{"compound": "gas-phase formation of SnH2(CH3)2 and CH4 from SnH(CH3)3 and H2 by protonolysis", "method": "transition-state theory with Eckart tunneling on ωB97M-V//ωB97X-D3(BJ)", "remark": "this method missed its lab check on rates", "log10 of the high-pressure-limit rate constant (cm³ molecule⁻¹ s⁻¹) at 100 °C": -48.4, "log10 of the high-pressure-limit rate constant (cm³ molecule⁻¹ s⁻¹) at 200 °C": -41.5, "log10 of the high-pressure-limit rate constant (cm³ molecule⁻¹ s⁻¹) at 300 °C": -36.5, "log10 of the high-pressure-limit rate constant (cm³ molecule⁻¹ s⁻¹) at 400 °C": -32.9}
{"compound": "gas-phase formation of Pt(CH3CH2O)(CH3)(CO)2 and CH4 from Pt(CH3)2(CO)2 and CH3CH2OH by protonolysis", "method": "transition-state theory with Eckart tunneling on PW6B95-D3(BJ)//ωB97X-D3(BJ)", "remark": "the same calculation in ωB97M-V missed its lab check on rates", "log10 of the high-pressure-limit rate constant (cm³ molecule⁻¹ s⁻¹) at 100 °C": -37.5, "log10 of the high-pressure-limit rate constant (cm³ molecule⁻¹ s⁻¹) at 200 °C": -33.0, "log10 of the high-pressure-limit rate constant (cm³ molecule⁻¹ s⁻¹) at 300 °C": -29.9, "log10 of the high-pressure-limit rate constant (cm³ molecule⁻¹ s⁻¹) at 400 °C": -27.7}
{"compound": "the gas-phase protolysis Ru(MeCp)2 + HCl → Ru(MeCp)Cl + MeCpH", "system": "MeCpH: 1-methylcyclopentadiene", "method": "transition-state theory with Eckart tunneling on PBE0-D3(BJ)//ωB97X-D3(BJ)", "remark": "the same calculation in ωB97M-V missed its lab check on rates", "log10 of the high-pressure-limit rate constant (cm³ molecule⁻¹ s⁻¹) at 100 °C": -32.4, "log10 of the high-pressure-limit rate constant (cm³ molecule⁻¹ s⁻¹) at 200 °C": -27.7, "log10 of the high-pressure-limit rate constant (cm³ molecule⁻¹ s⁻¹) at 300 °C": -25.1, "log10 of the high-pressure-limit rate constant (cm³ molecule⁻¹ s⁻¹) at 400 °C": -23.2}
{"compound": "gas-phase oxidative addition of CH3CH2I to Ni(PF3)3 to form Ni(C2H5)I(PF3)3", "method": "transition-state theory with Eckart tunneling on PW6B95-D3(BJ)//ωB97X-D3(BJ)", "remark": "the same calculation in ωB97M-V missed its lab check on rates; may be far slower at low pressure; backside and radical paths weren't searched", "log10 of the high-pressure-limit rate constant (cm³ molecule⁻¹ s⁻¹) at 100 °C": -23.2, "log10 of the high-pressure-limit rate constant (cm³ molecule⁻¹ s⁻¹) at 200 °C": -21.6, "log10 of the high-pressure-limit rate constant (cm³ molecule⁻¹ s⁻¹) at 300 °C": -20.6, "log10 of the high-pressure-limit rate constant (cm³ molecule⁻¹ s⁻¹) at 400 °C": -19.8}
{"compound": "gas-phase formation of HfClI3 and HCl from HfCl2I2 and HI by protonolysis", "method": "transition-state theory with Eckart tunneling on ωB97M-V//ωB97X-D3(BJ)", "remark": "this method missed its lab check on rates", "log10 of the high-pressure-limit rate constant (cm³ molecule⁻¹ s⁻¹) at 100 °C": -20.1, "log10 of the high-pressure-limit rate constant (cm³ molecule⁻¹ s⁻¹) at 200 °C": -18.6, "log10 of the high-pressure-limit rate constant (cm³ molecule⁻¹ s⁻¹) at 300 °C": -17.7, "log10 of the high-pressure-limit rate constant (cm³ molecule⁻¹ s⁻¹) at 400 °C": -17.0}
{"compound": "gas-phase ligand exchange between RhHCl2 and SiH4 to form RhH2Cl and SiH3Cl", "method": "transition-state theory with Eckart tunneling on CCSD(T)//ωB97X-D3(BJ)", "remark": "not checked against measurements; a large T1 diagnostic; the pair may lose H2 instead; needs a change of spin, so may be far slower; a path in another spin may be far faster; its basis overbinds saddles with such heavy atoms, so the barrier is probably too low", "log10 of the HPL rate coefficient (cm³ molecule⁻¹ s⁻¹) on the triplet PES at 100 °C": -23.2, "log10 of the HPL rate coefficient (cm³ molecule⁻¹ s⁻¹) on the triplet PES at 200 °C": -21.1, "log10 of the HPL rate coefficient (cm³ molecule⁻¹ s⁻¹) on the triplet PES at 300 °C": -19.7, "log10 of the HPL rate coefficient (cm³ molecule⁻¹ s⁻¹) on the triplet PES at 400 °C": -18.7}
{"compound": "gas-phase formation of SiI2(OH)2 and H2 from SiHI2OH and H2O by protonolysis", "method": "transition-state theory with Eckart tunneling on PW6B95-D3(BJ)//ωB97X-D3(BJ)", "remark": "the same calculation in ωB97M-V missed its lab check on rates", "log10 of the high-pressure-limit rate constant (cm³ molecule⁻¹ s⁻¹) at 100 °C": -31.7, "log10 of the high-pressure-limit rate constant (cm³ molecule⁻¹ s⁻¹) at 200 °C": -28.0, "log10 of the high-pressure-limit rate constant (cm³ molecule⁻¹ s⁻¹) at 300 °C": -25.6, "log10 of the high-pressure-limit rate constant (cm³ molecule⁻¹ s⁻¹) at 400 °C": -23.8}
{"compound": "the gas-phase oxidative addition Rh(CH2CHCH2)(CO)2 + HBr → RhH(CH2CHCH2)Br(CO)2", "method": "transition-state theory with Eckart tunneling on r2SCAN-D4//ωB97X-D3(BJ)", "remark": "the same calculation in ωB97M-V missed its lab check on rates; may be far slower at low pressure", "log10 of the high-pressure-limit rate constant (cm³ molecule⁻¹ s⁻¹) at 100 °C": -18.2, "log10 of the high-pressure-limit rate constant (cm³ molecule⁻¹ s⁻¹) at 200 °C": -17.2, "log10 of the high-pressure-limit rate constant (cm³ molecule⁻¹ s⁻¹) at 300 °C": -16.5, "log10 of the high-pressure-limit rate constant (cm³ molecule⁻¹ s⁻¹) at 400 °C": -16.0}